Computed values

When hexagonal BiAgSr [P63/mmc, #194] (shear strain of +3.38% between the [11-20] and [0001] directions) is calculated with DFT (LDA), the E_strain is 2.662 meV atom⁻¹ and the shearing stress is 0.896 GPa.

We ran PET-OMAD-S+D3(BJ) (machine-learned potential) on monoclinic Hg3S2Se [C2, #5] (biaxially strained by -1% in the (001) plane) and found that its E_strain is 0.701 meV atom⁻¹ and its mean in-plane normal stress in the tension-positive convention is -0.509 GPa.

When Ta2NbN3 [P3] (-2.4% uniaxial strain along [11-20], other dimensions held) is calculated with DFT-r2SCAN (remark: doubtful), the E_strain is 11.98 meV atom⁻¹.

When trigonal Bi2SrO6 [P-31m, #162] (uniaxial [0001] strain of -1.5%) is calculated with DFT-PBEsol, the E_strain is 0.882 meV atom⁻¹ and the uniaxial stress σ (positive in tension) is -0.943 GPa.

We ran MACE-MPA-0 (machine-learned potential) on L11 NiCu [R-3m] (-3.6% biaxial strain in the (0001) plane, other dimensions held) and found that its E_strain is 44.05 meV atom⁻¹ and its mean in-plane normal stress in the tension-positive convention is -19.40 GPa.

We ran DFT-PBEsol on monoclinic BaPCl [Cc, #9] (-3% (001) biaxial strain, out-of-plane dimension fixed) and found that its E_strain is 13.99 meV atom⁻¹ and its mean in-plane normal stress in the tension-positive convention is -2.615 GPa.

When Pd3Pb2S2 [R-3m] (+2% uniaxial strain along [11-20]) is calculated with DFT-PBEsol, the E_strain is 1.069 meV atom⁻¹ and the uniaxial stress σ (positive in tension) is 0.910 GPa.

We ran rigid-ion Morse (force field) on Mg5ZnO6 [P2/m] (-3.6% uniaxial strain along [001], other dimensions held) and found that its E_strain is 12.43 meV atom⁻¹ and its uniaxial stress σ (positive in tension) is -11.93 GPa.

We ran SevenNet-0 (machine-learned potential) on cubic FeNaCs2F6 [Fm-3m, #225] (biaxially strained by -1.5% in the (001) plane) and found that its E_strain is 1.320 meV atom⁻¹ and its mean in-plane normal stress in the tension-positive convention is -0.799 GPa.

We ran PBE+D3(BJ) on SnPtS4 [C2/m] (-1% biaxial strain in the (100) plane) and found that its E_strain is 2.244 meV atom⁻¹ and its mean in-plane normal stress in the tension-positive convention is -1.745 GPa.

When GeSiO4 [P21] (+1.5% uniaxial strain along [100], other dimensions held) is calculated with DFT-PBEsol, the E_strain is 0.354 meV atom⁻¹ and the uniaxial stress σ (positive in tension) is 0.781 GPa.

When orthorhombic K2S3 [Cmc21, #36] (biaxially strained by -3% in the (001) plane) is calculated with WC, the E_strain is 6.542 meV atom⁻¹ and the mean in-plane normal stress in the tension-positive convention is -1.347 GPa.